DFT results

Ni₅La₂B₄ [C2/m, No. 12], r²SCAN geometry, b < c < a setting / PBEsol + Boltzmann transport with a constant relaxation time (remark: the same calculation in r2SCAN missed its lab check on Hall coefficients for a constant mean free path; so anisotropic that a polycrystal's value can lie far from the mean) / ordinary R_H at 295 K (low-field limit, directional average, negative if electron-like): -0.951 ×10⁻¹⁰ m³/C